Calculated properties

PET-OMAD-S (machine-learned potential) run on PbHg3Se3Te (Pmm2) (remark: without LO-TO splitting) finished: maximum zone-center phonon frequency (no LO-TO splitting) = 162 1/cm
DFT (r2SCAN) run on LuIrAl (P-62m), -3.6% biaxial strain in the (0001) plane (remark: without LO-TO splitting) finished: maximum zone-center phonon frequency (no LO-TO splitting) = 374 1/cm
HSE12s run on tetragonal Ca1 Co1 Ge1 (P4/nmm) (remark: without LO-TO splitting) finished: maximum zone-center phonon frequency (no LO-TO splitting) = 274 1/cm
SevenNet-0 (machine-learned potential) run on tetragonal Co1 Cu3 (P4/nmm) (remark: without LO-TO splitting) finished: maximum zone-center phonon frequency (no LO-TO splitting) = 226 1/cm